DFT results

Calculations on the H$_{\mathrm{i}}$–H$_{\mathrm{i}}$ pair in rutile (TiO$_2$) (charge +1, spin 1/2, about C1 symmetry, nucleus: O with 3 Ti at 1.89 to 2.04 Å, 2.04 Å from the atom with the most spin) with r2SCAN on HSE06 geometries (remark: this charge is never the stable one; in a test radical the isotropic part was over 25% off the all-electron value) yield an isotropic ¹⁷O hyperfine constant A$_{iso}$ of 3.54 MHz and a ¹⁷O anisotropic HFCC A$_{aniso}$ (A∥ = A$_{iso}$ + 2A_aniso) of -1.67 MHz. Calculations on the N$_{\mathrm{O}}$–Al$_{\mathrm{Zn}}$ pair in monoclinic InGaZnO$_4$ (#10) (Ga and Zn ordered in rows, charge +1, spin 1/2, on the O site with 2 Ga and 2 Zn at a mean 2.03 Å, about Cs symmetry, nucleus: O with 1 Al at 1.84 Å and 3 In at 2.22 to 2.23 Å, 2.7 Å from the atom with the most spin) with DD-PBE0 on HSE06 geometries yield an isotropic ¹⁷O hyperfine constant A$_{iso}$ of -10.2 MHz, a ¹⁷O anisotropic HFCC A$_{aniso}$ (A∥ = A$_{iso}$ + 2A_aniso) of -6.18 MHz, a nuclear quadrupole coupling constant of ¹⁷O of 0.22 MHz and an atomic spin population (Voronoi partitioning) of 0.034 electrons. Calculations on the Sn$_{\mathrm{Si}}$–C$_{\mathrm{O}}$ pair in alpha-quartz SiO$_2$ (charge -1, spin 1/2, about C1 symmetry, nucleus: O with 1 Si at 1.58 Å and 1 Sn at 1.96 Å, 3.31 Å from the atom with the most spin) with r2SCAN on HSE06 geometries (remark: in a test radical the isotropic part was over 25% off the all-electron value) yield an isotropic ¹⁷O hyperfine constant A$_{iso}$ of -10.5 MHz and a ¹⁷O anisotropic HFCC A$_{aniso}$ (A∥ = A$_{iso}$ + 2A_aniso) of -2.33 MHz. With DD-PBE0 on HSE06 geometries, we obtain for the H$_{\mathrm{i}}$–Mg$_{\mathrm{Hf}}$ pair in monoclinic HfO$_2$ (charge 0, spin 1/2, about C1 symmetry, nucleus: O with 1 Mg at 2.13 Å and 3 Hf at 2.14 to 2.22 Å, 2.6 Å from the atom with the most spin) (remark: this charge is never the stable one) an isotropic ¹⁷O hyperfine constant A$_{iso}$ of -4.51 MHz, a ¹⁷O anisotropic HFCC A$_{aniso}$ (A∥ = A$_{iso}$ + 2A_aniso) of -5.11 MHz, a nuclear quadrupole coupling constant of ¹⁷O of 0.78 MHz and an atomic spin population (Voronoi partitioning) of 0.028 electrons.